Calculated properties

formula  symmetry  functional  energy of formation [eV/atom]
CaBi3O6  R-3  r²SCAN  -1.56
C4H6ClLiO6  P-1  r2SCAN+rVV10  -0.53
LaMgZn2Al  I-4m2  r²SCAN  -0.38
Sc2WAl3  P63/mmc  r²SCAN  -0.35
ZrTiBi  P4/nmm  r²SCAN  -0.36
RaPb2BrF5  P4/nmm  r²SCAN  -2.87
Sc2HfIr5B2  P4/mbm  r²SCAN  -0.96
CaCu3Ge  Cmcm  r²SCAN  -0.20
K2NpSnBr8  P2/m  r2SCAN+U  -1.53
HfPt5Al  P4/mmm  r²SCAN  -1.03
LaMg2MnH8  P-3m1  r²SCAN  -0.43
CaLaN4  C2  r²SCAN  -0.82